HISS run on manganese silicide (Mn3Si) (Pmmn) finished: magnetic moment per atom = 1.8 Bohr magnetons per atom
r²SCAN run on titanium vanadium oxide (TiVO4) (Pmma) finished: magnetic moment per atom = 0.2 Bohr magnetons per atom
PBEsol+SOC run on Co2Pt intermetallic (I4/mmm), (1 1 0)-oriented surface, film 3.7 angstroms in thickness finished: magnetic moment per atom = 1.4 Bohr magnetons per atom
SOGGA run on ordered Mn3Al0.5Ga0.5 (P4/mmm) finished: magnetic moment per atom = 0.8 Bohr magnetons per atom
r²SCAN run on Ge3 Ni2 O8 (C2/m), (1 1 0)-oriented surface, film 14.6 angstroms in thickness finished: magnetic moment per atom = 0.3 Bohr magnetons per atom
HSE06 run on MgLaCu2 intermetallic, film with its surfaces parallel to the (10-10) planes, around 8 angstroms thick, outermost copper swapped out for cobalt finished: magnetic moment per atom = 0.3 Bohr magnetons per atom
r²SCAN run on LaRuCo2 intermetallic (R3m) finished: magnetic moment per atom = 0.8 Bohr magnetons per atom
r²SCAN run on Ir12CoRu2 intermetallic (I4/m) finished: magnetic moment per atom = 0.2 Bohr magnetons per atom
r²SCAN run on TiPtAg intermetallic (P2/m) finished: magnetic moment per atom = 0.4 Bohr magnetons per atom
HSE06 run on MnCo4Ni4 (I4/mmm) finished: magnetic moment per atom = 1.6 Bohr magnetons per atom
LDA run on CoNi2Cu intermetallic (P4/mmm), (1 1 0)-oriented surface, film 7.0 angstroms in thickness finished: magnetic moment per atom = 0.7 Bohr magnetons per atom
HSE06 run on CoCu2Al4 (Cm), (010) surface, 5.5 Å film finished: magnetic moment per atom = 0.2 Bohr magnetons per atom
r²SCAN run on Y6FeSn2 intermetallic (P-62m), (10-10)-oriented surface, film 7.0 angstroms in thickness finished: magnetic moment per atom = 0.0 Bohr magnetons per atom
HSE12s run on copper platinum fluoride (CuPtF6) (R-3), (10-10)-oriented surface, film 7.2 angstroms in thickness finished: magnetic moment per atom = 0.2 Bohr magnetons per atom
r²SCAN run on iridium cobalt germanide (IrCoGe2) (Fm-3m), (1 1 0)-oriented surface, film 6.3 angstroms in thickness finished: magnetic moment per atom = 0.4 Bohr magnetons per atom
r2SCAN+rVV10 run on RhPt2Ni5 intermetallic (I4/mmm) finished: magnetic moment per atom = 0.7 Bohr magnetons per atom
PBEsol run on Fe2Co3Pd3 intermetallic (P-1) finished: magnetic moment per atom = 1.5 Bohr magnetons per atom
r²SCAN run on barium manganese arsenide (BaMn3As3) (P6_3/m), (0001)-oriented surface, film 6.1 angstroms in thickness finished: magnetic moment per atom = 1.8 Bohr magnetons per atom
HSE06 run on Co4Ag4Cu3Ru (Cm) finished: magnetic moment per atom = 0.8 Bohr magnetons per atom
HSEsol run on rubidium chromium selenide (RbCrSe2) (P-3m1), (11-20)-oriented surface, film 5.7 angstroms in thickness finished: magnetic moment per atom = 0.8 Bohr magnetons per atom
AM05 run on aluminum manganese tungsten oxide (Al2MnWO8) (Cmmm), (0 1 0)-oriented surface, film 9.7 angstroms in thickness finished: magnetic moment per atom = 0.2 Bohr magnetons per atom
vdW-DF2 run on NbVMn2 intermetallic (P4/mmm), (1 1 0)-oriented surface, film 6.2 angstroms in thickness finished: magnetic moment per atom = 0.2 Bohr magnetons per atom
MS-B86bl run on CoPtCu2 (I4/mmm), (100) surface, 3.6 Å film finished: magnetic moment per atom = 0.6 Bohr magnetons per atom
HSE06 run on CeRuSiH (P4/nmm) finished: magnetic moment per atom = 0.2 Bohr magnetons per atom